Within PET-OMat-S (machine-learned potential), monoclinic Ta4VS8 (Cm, No. 8) is found to have a cell volume per atom of 18 Å3/atom.